Computed values

Calculations on monoclinic Cu2ZnSiSe2S2 (space group C2, no. 5) with r²SCAN yield a K_0 of 78 GPa.

With r²SCAN, we obtain for tetragonal Mg2HgTe3 (magnesium mercury telluride) (space group I-4m2, no. 119) a volume of 34.4 Å^3/atom.

With r2SCAN+U, we obtain for orthorhombic yttrium orthoferrite (space group Pnma, no. 62) a shear elastic modulus of 91 GPa and a tensile modulus of 236 GPa.

With r²SCAN, we obtain for tetragonal Zn15Ge16SbP32 (space group I-4, no. 82) a ρ_calc of 4.17 g/cc, an E_compound − E_competing phases of 47 meV atom⁻¹, a cohesive energy (E_coh) of 3.27 eV/atom and a density of states at the Fermi level of 0.15 per eV per atom.

Calculations on the (011) surface of IrGe (space group Pnma) with RPBE yield a ΔE_H (RPBE) of -0.36 eV, an energy of adsorption of CO (GGA-RPBE) of -1.21 eV and a relative adsorption energy E_ad(H) − E_ad(CO) at the RPBE level of 0.85 eV.

With band alignment in G0W0 (on r2SCAN's bands), we obtain for orthorhombic thallium fluoride(100) surface (space group Pbcm, no. 57) an ionisation energy of the most stable surface (G₀W₀) of 7.03 eV and a G0W0 electron affinity of 2.41 eV.

With HSE, we obtain for triclinic ordered Ga0.25Al1.75Ge2O7 (space group P1, no. 1) a calculated band gap with SOC of 5.47 eV, a ρ_calc of 4.19 g/cc and an E_compound − E_competing phases of 13 meV atom⁻¹.

With a hydrogen-like model (on r2SCAN+rVV10's band mass), we obtain for interstitial Na in Sb16Se21S3 (space group P-1) (remark: a hydrogen-like estimate) a DD-RSH-CAM donor transition level below the conduction band minimum of 0.00 eV and a deepest defect level from the nearest band edge (DD-RSH-CAM) of 0.00 eV.

Calculations on rhombohedral ordered ZnSe0.8S0.2 (space group R3m, no. 160) with r2SCAN+rVV10 yield an enthalpy of formation of -0.85 eV/atom.

Calculations on rhombohedral gallium telluride (space group R-3m, no. 166) with the RPA on parting layers (on PBEsol's orbitals, with r2SCAN+D4's spacing and relaxation) yield a RPA interlayer binding energy of 14.7 meV/Å^2.

With r²SCAN, we obtain for Ti2CH (space group R-3m) a magnetic moment of 0.00 Bohr magnetons per atom.

Calculations on the (0001) face of trigonal Mn6Co5Ge (manganese cobalt germanide) (space group P3m1, no. 156) with PET-MAD, on structures that it relaxed and DFT didn't (remark: on the Co side of (0001), next to Co and Mn) yield a dissociation barrier of adsorbed CO (MLIP, on MLIP-relaxed structures) of 1.02 eV, a MLIP transition-state energy for CO dissociation on MLIP-relaxed structures of -1.45 eV and a dissociative adsorption energy of CO with fragments on neighboring sites, relaxed and evaluated with a machine-learned potential of -2.42 eV.